First-principles data

Compound  Symmetry  Functional  Result
AgBi3Te5  C2/m, monoclinic  r2SCAN+rVV10  mean Ag Bader volume 21.3 Å³; mean Bi Bader volume 27.8 Å³; mean Te Bader volume 38.5 Å³
C5H16Cl2O9P2Zn  P-1, triclinic  r2SCAN+rVV10  mean Zn Bader volume 8.7 Å³; mean H Bader volume 4.9 Å³; mean C Bader volume 9.1 Å³; mean P Bader volume 3.4 Å³; mean O Bader volume 16.0 Å³; mean Cl Bader volume 28.8 Å³
LaRuGa4  Pmma, orthorhombic  r²SCAN  mean La Bader volume 22.4 Å³; mean Ru Bader volume 19.8 Å³; mean Ga Bader volume 18.0 Å³
CaZr4Ir5  P4/mmm, tetragonal  r²SCAN  mean Ca Bader volume 13.2 Å³; mean Zr Bader volume 12.4 Å³; mean Ir Bader volume 24.4 Å³
Cs2AmO2F4  C2/m, monoclinic  r²SCAN  mean Cs Bader volume 34.0 Å³; mean Am Bader volume 14.1 Å³; mean O Bader volume 16.7 Å³; mean F Bader volume 16.4 Å³
YAuZnIn  F-43m  r²SCAN  mean Y Bader volume 15.2 Å³; mean Au Bader volume 26.1 Å³; mean Zn Bader volume 19.0 Å³; mean In Bader volume 21.1 Å³
Ba2MgFe2B2P4O18  P1, triclinic  r2SCAN+U  mean Ba Bader volume 24.7 Å³; mean Mg Bader volume 4.9 Å³; mean Fe Bader volume 11.2 Å³; mean B Bader volume 1.6 Å³; mean P Bader volume 2.9 Å³; mean O Bader volume 16.3 Å³
LaIrGa  Pnma, orthorhombic  r²SCAN  mean La Bader volume 20.7 Å³; mean Ir Bader volume 25.9 Å³; mean Ga Bader volume 16.0 Å³
InPO3  P-421c, tetragonal  r2SCAN+rVV10  mean In Bader volume 27.8 Å³; mean P Bader volume 2.9 Å³; mean O Bader volume 15.8 Å³
Mn3Pd4Cu  Fmmm  r²SCAN  mean Mn Bader volume 11.2 Å³; mean Pd Bader volume 17.4 Å³; mean Cu Bader volume 12.0 Å³
ZrNiRhSi2  I-4m2, tetragonal  r²SCAN  mean Zr Bader volume 14.0 Å³; mean Ni Bader volume 12.4 Å³; mean Rh Bader volume 18.2 Å³; mean Si Bader volume 13.7 Å³
MgIn2Se2S2  R-3m, rhombohedral  r2SCAN+rVV10  mean Mg Bader volume 6.0 Å³; mean In Bader volume 20.0 Å³; mean Se Bader volume 34.4 Å³; mean S Bader volume 32.0 Å³
HfV2B4  Immm, orthorhombic  r²SCAN  mean Hf Bader volume 10.6 Å³; mean V Bader volume 9.4 Å³; mean B Bader volume 9.2 Å³
ordered CuTe0.5S0.5  P-4m2, tetragonal  r²SCAN  mean Cu Bader volume 14.2 Å³; mean Te Bader volume 31.4 Å³; mean S Bader volume 22.8 Å³
CuAgSb  I4/mmm, tetragonal  r²SCAN  mean Cu Bader volume 12.6 Å³; mean Ag Bader volume 18.9 Å³; mean Sb Bader volume 25.1 Å³
tetragonal KDP  -  r²SCAN  mean K Bader volume 20.1 Å³; mean H Bader volume 1.1 Å³; mean P Bader volume 2.8 Å³; mean O Bader volume 17.3 Å³
La4Rh12B3As  Im-3m, cubic  r²SCAN  mean La Bader volume 18.9 Å³; mean Rh Bader volume 18.2 Å³; mean B Bader volume 6.8 Å³; mean As Bader volume 14.1 Å³
Pd8AuAl2  Immm, orthorhombic  r²SCAN  mean Pd Bader volume 17.3 Å³; mean Au Bader volume 17.2 Å³; mean Al Bader volume 6.1 Å³
LaRhPd  Imma, orthorhombic  r²SCAN  mean La Bader volume 20.1 Å³; mean Rh Bader volume 19.0 Å³; mean Pd Bader volume 18.4 Å³
WOI3  P42/mnm, tetragonal  r2SCAN+U+rVV10  mean W Bader volume 13.8 Å³; mean O Bader volume 13.6 Å³; mean I Bader volume 41.7 Å³
Ag4OF2  I4/mmm, tetragonal  r²SCAN  mean Ag Bader volume 19.5 Å³; mean O Bader volume 9.6 Å³; mean F Bader volume 12.8 Å³
MgPd6Cu5  Immm, orthorhombic  r²SCAN  mean Mg Bader volume 5.1 Å³; mean Pd Bader volume 16.8 Å³; mean Cu Bader volume 11.3 Å³
Fe4NiRh5  P4/mmm  r²SCAN  mean Fe Bader volume 10.2 Å³; mean Ni Bader volume 10.8 Å³; mean Rh Bader volume 16.2 Å³
CsYMgS3  Cmcm, orthorhombic  r2SCAN+rVV10  mean Cs Bader volume 37.8 Å³; mean Y Bader volume 14.5 Å³; mean Mg Bader volume 5.9 Å³; mean S Bader volume 36.4 Å³